First-principles data

tetragonal intermetallic V$_{2}$RuNi$_{3}$ (P4/mmm) / r2SCAN / bulk modulus K 242 GPa
trigonal ZnGe$_{3}$C$_{2}$ (P3m1) / PET-MAD-S 1.6 (machine-learned potential) / bulk modulus K 96 GPa
monoclinic silver titanium telluride (AgTiTe$_{2}$) (Cm) / MACE-MPA-0 (machine-learned potential) / bulk modulus K 48 GPa
cubic titania (Fm$\bar{3}$m) / PBEsol / bulk modulus K 270 GPa; vs expt.: TiO2 (rutile, P42/mnm): bulk modulus = 215.5 GPa (adiabatic, ultrasonic)
CuNbO3 (C2/m) / SevenNet-l3i5 (machine-learned potential) / bulk modulus K 58 GPa
cubic yttrium titanium chloride (YTiCl$_{6}$) (Fm$\bar{3}$m) / SevenNet-l3i5 (machine-learned potential) / bulk modulus K 39 GPa
trigonal intermetallic CdLaAu$_{2}$Zn$_{2}$ (P$\bar{3}$m1) / PBEsol (remark: doubtful: it relaxed to a cell whose proportions differ from the given one's by over 8%) / bulk modulus K 92 GPa
Nb9S8 (P1) / PET-OMat-S (machine-learned potential) / bulk modulus K 108 GPa
trigonal cesium strontium bismuth bromide (CsSrBiBr$_{6}$) (P$\bar{3}$1c) / PET-MAD-S 1.6 (machine-learned potential) / bulk modulus K 10 GPa
monoclinic silicon dioxide (C2/m) / PBEsol / bulk modulus K 239 GPa; vs expt.: SiO2 (amorphous, silica glass): bulk modulus = 37 GPa
monoclinic intermetallic YCuGa (C2/m) / PBEsol / bulk modulus K 91 GPa
CdPtPd2 (P4/mmm) / PBEsol / bulk modulus K 186 GPa
ScFeC2 (Amm2) / SevenNet-0 (machine-learned potential) / bulk modulus K 149 GPa
rhombohedral potassium silver arsenide (K$_{5}$AgAs$_{2}$) (R$\bar{3}$m), lattice fixed to that of Rb$_{5}$AgAs$_{2}$ / PBEsol / bulk modulus K 11 GPa
trigonal iron germanide (Fe$_{5}$Ge) (P$\bar{3}$m1) / PET-OMat-S (machine-learned potential) / bulk modulus K 139 GPa
CsRuO3 (R-3m) / SevenNet-l3i5 (machine-learned potential) / bulk modulus K 33 GPa
HfMn4Zn (F-43m) / PET-OMat-S (machine-learned potential) / bulk modulus K 146 GPa
tetragonal rubidium sodium silver oxide (RbNa$_{2}$AgO$_{2}$) (I4/mmm), lattice fixed to that of CsNa$_{2}$AgO$_{2}$ / MACE-MPA-0 (machine-learned potential) / bulk modulus K 25 GPa
trigonal Cd$_{3}$Mg$_{3}$SSe$_{5}$ (P3m1) / PET-OMat-S (machine-learned potential) / bulk modulus K 46 GPa
rhombohedral magnesium cadmium mercury selenide (MgCd$_{2}$Hg$_{2}$Se$_{5}$) (R3m) / PET-OMat-S+D3(BJ) (machine-learned potential) / bulk modulus K 48 GPa
tetragonal intermetallic Co$_{2}$Rh$_{3}$Al$_{3}$ (P4/mmm) / PET-OMat-S (machine-learned potential) / bulk modulus K 181 GPa
orthorhombic intermetallic PtCo$_{3}$ (Imm2) / PET-OMat-S (machine-learned potential) / bulk modulus K 170 GPa
orthorhombic palladium platinum boride (PdPtB) (Fdd2) / PET-MAD-S 1.6 (machine-learned potential) / bulk modulus K 179 GPa
trigonal In$_{2}$PAs (P3m1) / PBEsol / bulk modulus K 60 GPa
orthorhombic lutetium iron silicide (LuFeSi) (Cmcm) / PBEsol / bulk modulus K 132 GPa
ZrPdCuIn (F-43m), on the lattice of TiPdCuIn / r2SCAN / bulk modulus K 206 GPa
triclinic copper molybdenum oxide (Cu$_{2}$Mo$_{2}$O$_{7}$) (P$\bar{1}$) / SevenNet-0 (machine-learned potential) / bulk modulus K 58 GPa
trigonal magnesium zinc molybdenum nitride (MgZnMo$_{2}$N$_{4}$) (P$\bar{3}$m1) / PET-OMat-S (machine-learned potential) / bulk modulus K 247 GPa
tetragonal rubidium magnesium hydride (Rb$_{2}$MgH$_{4}$) (I4/mmm) / HSE06 / bulk modulus K 20 GPa
rhombohedral GaIn$_{4}$P$_{4}$Sb (R3m) / PET-MAD-S 1.6 (machine-learned potential) / bulk modulus K 61 GPa
Sn3S2Se (C2/c) / PET-OMAD-S (machine-learned potential) / bulk modulus K 54 GPa
tetragonal Cu$_{2}$SrBaS$_{2}$F$_{2}$ (P4mm) / PBEsol / bulk modulus K 72 GPa